DFT results

When boron hopping between interstitial positions in cubic aluminum (Al) (Fm-3m, #225) (under 1 bar each of B2H6 and H2, as if the solution stayed dilute and no compound formed) is calculated with RPBE + harmonic transition-state theory on rescaled r2SCAN geometries and vibrations (remark: the same calculation in r2SCAN missed its lab check on diffusivities), the log10 of the permeability in atoms/(m s) (100 °C) is -1.9 and the log10 of the permeability in atoms/(m s) (400 °C) is 11.6.